According to SCAN, a sheet of Ga2TeSe in R3m (3 layers) (remark: doubtful) has an ionisation energy of 4.5 eV.
At the GGA-PBEsol level, a neutral Si vacancy in beta-Si3N4 in P63/m (42-atom cell) (remark: doubtful: the moment doesn't fit the electron count, so bands are partly filled on this k-mesh) shows a net spin magnetisation per cell of 3.6 μ_B and a max. atomic spin moment m_s of 0.665 μ_B.
At the rev-vdW-DF2 level, a sheet of SnGeSe4 in P2/m (2 layers) (remark: doubtful) shows an electron work function of 5.9 eV.
According to GGA-PBE, Fe3PtPd2 in P4/mmm (remark: without LO-TO splitting) has a highest optical phonon frequency at Γ of 242 cm^-1.
According to GGA-PBEsol, the (10-10) surface plane of Co2NiSi6 in P-3m1 (d_slab = 13.0 Å) has a surface energy σ of 2.1 J/m².
According to WC, the (11-20) surface of CuPt-ordered Ga2PAs in R3m (4.0 Å film) (remark: doubtful: it includes the strain energy of another functional's geometry) has a surface energy σ of 0.6 J/m².
Experiment gives Y2O3 (Ia-3) an electron affinity of 1.84 eV. At the HSE06@PBE level, the (11-20) surface plane of hexagonal Y2O3 in P-3m1 (d_slab = 5.5 Å) shows a CBM depth below vacuum of 1.5 eV.
According to r²SCAN, a neutral Sn vacancy in GeSi2C2Sn in P3m1 (24-atom cell, from the pure elements) has an E_form of 4.3 eV.
At the DFT-LDA level, a free-standing 2D crystal of VSnSe4 in P2/m (1-layer-thick film) shows an electron work function of 5.6 eV.
At the WC level, a substitutional chlorine impurity at the sulfur site (Cl_S) in ordered PbS0.5Se0.5 in R-3m (1 of 7 replaced) (remark: doubtful: it includes the strain energy of another functional's geometry) shows a ΔE_sub of -0.2 eV.
According to DFT-LDA, a neutral Sn-on-Ge antisite in Sn3Ge3N8 in R-3m (28-atom cell, from the pure elements) (remark: doubtful: it includes the strain energy of another functional's geometry) has an E_form of 0.5 eV.
At the GGA-PBE level, the (11-20) surface of WAlN2 in P3m1 (7.4 Å film) (remark: doubtful: it includes the strain energy of another functional's geometry) shows a surface energy σ of 1.4 J/m².
According to r²SCAN, a neutral copper vacancy (V_Cu) (site 6 of 6) in Cu6SeS5 in P3m1 (simulation box of 36 atoms) has an electronic DOS in a window of about ±0.4 eV centered on the Fermi energy of 0.378 states/eV per atom.
According to revPBE, the (11-20) surface plane of NaCrSe2 in R-3m (d_slab = 7.6 Å) has a max. atomic spin moment m_s of 2.885 μ_B.
According to DFT-LDA, the (111) surface plane of Co3Au in Pm-3m (d_slab = 8.4 Å) (remark: doubtful: it includes the strain energy of another functional's geometry) has a surface energy σ of 2.0 J/m².
At the PBE+D3(BJ) level, a substitutional antimony impurity at the selenium site (Sb_Se) (next to 2 Hf and 1 Zr) in Hf2ZrSe4Te2 in C2/m (8.33% Sb-doped) shows an electronic DOS in a window of about ±0.4 eV centered on the Fermi energy of 0.283 states/eV per atom.